DFT results

Within r2SCAN+rVV10//rev-vdW-DF2, adsorbed Ru(CO)5 on Ru(0001) with preadsorbed H at 7.5 atoms/nm² (1.59 nm² surface supercell) (remark: the same calculation in rev-vdW-DF2 missed its lab check on clean surfaces; a ligand is bound by another atom than usual; it may split as it lands; an adsorbed state may be short-lived) is found to have a change in adsorption energy relative to the clean surface (positive = weaker binding) of 0.23 eV.
NO* on Ir(111) at an EtCp precoverage of 1.9 nm⁻² (1.61 nm² surface supercell) was studied in rev-vdW-DF2 (remark: this method missed its lab check on clean surfaces; the layer rearranges into a lower form than its reference; the clean surface's cell may differ in width), where its change in adsorption energy relative to the clean surface (positive = weaker binding) equals -0.09 eV.